Calculated properties

- reaction Al(CH3)(Cp)* → Al(CH3)* + (Cp)* on Al-terminated D023-ZrAl3(110): harmonic transition-state theory on rev-vdW-DF2 (remark: this method missed its lab check on barriers; no saddle, as the path falls straight to the products) log10 of the backward rate constant in s⁻¹ (300 °C, per site at unit coverages) 10.1
- reaction SiCl4* → SiCl3* + Cl* on Si-terminated IrSi(011) (axes b < a < c) precovered with 10.2 P per nm², 1.57 nm² of surface per periodic cell: harmonic transition-state theory on r2SCAN+rVV10//rev-vdW-DF2 (remark: the same calculation in rev-vdW-DF2 missed its lab check on clean surfaces' barriers; the surface itself rearranges; the layer rearranges into a higher form than its reference, and a lower one may exist; an adsorbed state may be short-lived; DFT didn't follow the whole path) log10 of the backward rate constant in s⁻¹ (300 °C, per site at unit coverages) 8.0
- dissociation of adsorbed CH4 into adsorbed CH3 and H on Al(CH3)-precovered Al/Co-terminated CoAl(110) (6.6 Al(CH3)/nm²), 0.91 nm² of surface per periodic cell: harmonic transition-state theory on r2SCAN+rVV10//rev-vdW-DF2 (remark: the same calculation in rev-vdW-DF2 missed its lab check on clean surfaces' barriers; the layer rearranges into a higher form than its reference, and a lower one may exist; the barrier may be too high, as the path starts above the reactants' lowest state; the slab's lower magnetic state isn't used) log10 of the backward rate constant in s⁻¹ (300 °C, per site at unit coverages) 7.4
- the reaction SiCl2I2* → SiClI2* + Cl* on Si/Ti-terminated Ti5Si3(0001): harmonic transition-state theory on r2SCAN+rVV10//rev-vdW-DF2 (remark: the same calculation in rev-vdW-DF2 missed its lab check on barriers; run without spin, with rev-vdW-DF2's change with spin added; the program warned about an electronic state; it probably has a faster way to split; only an estimate, as no saddle converged; a reactant or product has no intact minimum) log10 of the backward rate constant in s⁻¹ (300 °C, per site at unit coverages) -9.5
- reaction cyclo[C(CHCH2)CHCHCHCH]* → cyclo[C(CCH2)CHCHCHCH]* + H* on Ru/Si-terminated CsCl-type RuSi(110) precovered with 14.4 Si per nm², 0.97 nm² of surface per periodic cell: harmonic transition-state theory on RPBE//rev-vdW-DF2 (remark: the surface itself rearranges; the barrier may be too high, as the path starts above the reactants' lowest state; the layer rearranges into a higher form than its reference, and a lower one may exist) log10 of the backward rate constant in s⁻¹ (300 °C, per site at unit coverages) 1.8
- the reaction Si2H6* → SiH3SiH2* + H* on Ni/Si-terminated NiSi(010) (axes b < a < c): harmonic transition-state theory on rev-vdW-DF2 (remark: this method missed its lab check on barriers; further bonds break past the saddle) log10 of the backward rate constant in s⁻¹ (300 °C, per site at unit coverages) 6.4, log10 of the reaction probability per collision from the gas (300 °C) 0.0
- reaction Hf(NH3)Cp2Cl2* → Hf(HCl)(NH2)Cp2Cl* on Hf/N-terminated HfN(100): harmonic transition-state theory on rev-vdW-DF2 (remark: this method missed its lab check on barriers; an adsorbate's ring lies on the surface, and has nearly left its metal; the barrier may be far too high, as the path may not begin at the reactant's lowest pose; only an estimate, as no saddle converged) log10 of the backward rate constant in s⁻¹ (300 °C) -7.2
- surface step HCOOH* → HCO* + OH* on Rh (111) precovered by 1.9 (Cp) per nm², 1.57 nm² of surface per periodic cell: harmonic transition-state theory on optB88-vdW//rev-vdW-DF2 (remark: the same calculation in rev-vdW-DF2 missed its lab check on clean surfaces' barriers) log10 of the backward rate constant in s⁻¹ (300 °C, per site at unit coverages) 8.6
- scission of surface-bound CH3OH into surface-bound CH3 and OH on Ru(10-15) predosed with O to 8.9 atoms/nm², 1.35 nm² of surface per periodic cell: harmonic transition-state theory on RPBE//rev-vdW-DF2 (remark: the layer rearranges into a higher form than its reference, and a lower one may exist; the search may have missed a lower arrangement of the layer) log10 of the backward rate constant in s⁻¹ (300 °C, per site at unit coverages) -0.5
- the reaction Si2H6* + Cl* → SiH3SiH2* + HCl* on Ni-terminated δ-Ni2Si(100) (axes b < a < c) precovered with 5.7 Cl per nm², 1.05 nm² cell: harmonic transition-state theory on RPBE//rev-vdW-DF2 (remark: an adsorbed state may be short-lived; the layer rearranges into a higher form than its reference, and a lower one may exist; an adsorbate has partly split) log10 of the backward rate constant in s⁻¹ (300 °C, per site at unit coverages) 4.5
- reaction CuCl* → Cu* + Cl* on Al-terminated θ-CuAl2(001) precovered with 6.2 C2H5 per nm², 1.46 nm² of surface per periodic cell: harmonic transition-state theory on RPBE//rev-vdW-DF2 (remark: the surface itself rearranges; the layer rearranges into a lower form than its reference; an adsorbed atom has sunk below the surface; the layer has a lower arrangement that the search missed) log10 of the backward rate constant in s⁻¹ (300 °C, per site at unit coverages) 2.3
- the reaction SiH2SiH2* → 2 SiH2* on Si-terminated Mo3Si(110) precovered with 5.9 O per nm², 1.35 nm² cell: harmonic transition-state theory on RPBE//rev-vdW-DF2 (remark: the layer rearranges into a higher form than its reference, and a lower one may exist; the saddle has no imaginary mode on a rigid slab) log10 of the backward rate constant in s⁻¹ (300 °C, per site at unit coverages) 7.9